Within PBEsol, the titanium hafnium niobium oxide TiHf2NbO8 in P2 is found to have a d_min(O–first shell) of 1.964 Å and a maximum distance from O to its first-shell neighbors of 2.098 Å. MgSc2GeO6 in P21/c was studied in r2SCAN, where its d_min(O–first shell) equals 1.860 Å and its maximum distance from O to its first-shell neighbors equals 2.310 Å. ordered Sn0.5Si0.5O2 in P2 was studied in PBEsol, where its d_min(O–first shell) equals 1.611 Å and its maximum distance from O to its first-shell neighbors equals 1.940 Å. SiCO4 in P21 was studied in PBEsol, where its d_min(O–first shell) equals 1.370 Å and its maximum distance from O to its first-shell neighbors equals 1.633 Å. Within PBE, the copper indium aluminum oxide Cu3In2AlO6 in C2/m is found to have a d_min(O–first shell) of 1.831 Å. the niobium titanium oxide NbTi5O12 in C2/m was studied in PBEsol, where its d_min(O–first shell) equals 1.917 Å and its maximum distance from O to its first-shell neighbors equals 1.998 Å. Within PBE, TiWO5 in I4mm (at 20 GPa) (remark: doubtful) is found to have a d_min(O–first shell) of 1.732 Å. Within PBE, the lead zirconium titanium oxide Pb3ZrTi2O9 in Pm is found to have a d_min(O–first shell) of 1.743 Å and a maximum distance from O to its first-shell neighbors of 2.125 Å. TiSiO4 in P2 was studied in PBEsol, where its d_min(O–first shell) equals 1.626 Å and its maximum distance from O to its first-shell neighbors equals 1.814 Å. tetragonal CsO2 (biaxial ε∥ = +1%, (001) plane) was studied in r2SCAN (remark: doubtful), where its d_min(O–first shell) equals 1.328 Å and its maximum distance from O to its first-shell neighbors equals 1.328 Å. the magnesium tin oxide MgSnO2 in Pm was studied in PBE+D3(BJ), where its d_min(O–first shell) equals 1.976 Å and its maximum distance from O to its first-shell neighbors equals 2.311 Å. Within PBEsol, ordered Hf0.5Zr0.5O2 in P21 is found to have a d_min(O–first shell) of 2.034 Å and a maximum distance from O to its first-shell neighbors of 2.243 Å.